Within revPBE, trigonal Ga6P5As (P3m1, trigonal) ((0001) biaxial strain, ε = +2%) is found to have an energy relative to the unstrained cell of 8.642 meV/atom and a mean in-plane stress, positive in tension of 3.021 GPa.
cubic CoSe2 (uniaxial strain ε = -1% along [111]) was studied in r²SCAN, where its computed band gap equals 0.0 eV. In the lab, unstrained CoSe2 (pyrite, Pa-3) shows a band gap of 0 eV (a metal, no gap).